DFT results

Formula  Space group  Case  Functional  Remark  Result
Pd23HgSb12Te12  R3, no. 146  -  r²SCAN  -  formation energy -0.37 eV/atom
Rb3In2Bi3  Cmcm  -  r2SCAN+rVV10  -  B_0 19 GPa
CaIrGa3  Pm-3m, no. 221  -  r²SCAN  -  calculated electronic band gap 0.00 eV
Li2ZnGeS4  Pc  -  r²SCAN  -  static dielectric constant for point-charge screening 7.2
MgZnSn2As4  I-4, no. 82  zinc-on-tin antisite  the study of a defect (r2SCAN+rVV10, against HSE06's band edges)  -  ΔE_f of the defect at midgap under optimal growth conditions for its formation 1.39 eV; ΔH_f of the defect at E_F = E_VBM + E_g/2 on its energetically preferred site, in its most favorable growth limit 1.39 eV
Sr3Ga2O6  I4/mmm, no. 139  cobalt at an interstitial site  r2SCAN, against HSE06's band edges  -  donor level below the CBM 0.29 eV; energy separation between the deepest defect level and the nearest band edge 0.44 eV
YMgCu10  R3m  -  r²SCAN  -  B_0 121 GPa
Sc5AsSe4  I4/m, no. 87  -  r²SCAN  -  modulus of elasticity in shear 49 GPa; elastic modulus (E) 123 GPa
Ca2H3Br  P-3m1  -  r2SCAN+U ΔSCF, scaled to measurement  -  estimated E_abs (Ce³⁺, lowest 4f→5d) 2.72 eV
Co2AlSn  Fm-3m, no. 225  -  r²SCAN  -  energy cost of the most favourable interchange of two atoms of different species 0.33 eV
La15Ni8O32  Cm, no. 8  -  r²SCAN  the magnetic order is undecided  net magnetic moment μ 0.16 μB/atom
Sr7AgSn8F48  I4/mmm  -  r2SCAN0  -  mass density 3.30 g/cc; E_compound − E_competing phases 15 meV per atom
Ti2TcCo  Fm-3m, no. 225  -  r²SCAN  -  mass density 7.55 g/cc; E_compound − E_competing phases -36 meV per atom; E_coh per atom 5.59 eV/atom; total DOS at the Fermi energy 0.31 per eV per atom
K7Au3O2  I4/mmm  -  r²SCAN  -  V/N 30.4 A^3/atom
FeGa4  Im-3m  -  r²SCAN  -  V/N 17.0 A^3/atom
Ta24W7Mo  Fm-3m  -  r²SCAN  -  B_0 226 GPa